Calculated properties

formula	system	method	remark	Bader charge on Ru in the ground state [e]	Bader atomic charge q(Ru) in the core-hole final state, hole charge counted [e]
Ru(0001), with a quarter layer of O in hcp hollows (2×2)	surface Ru atom (bonded to H and 9 Ru; 1.2 Å below the adsorbate-free surface's top heavy atom; one of 3 alike) beside intact adsorbed GaEt3, coverage 0.99 per nm²	r2SCAN on r2SCAN+rVV10 geometries	at best metastable, as a reacted form is lower	0.02	-0.26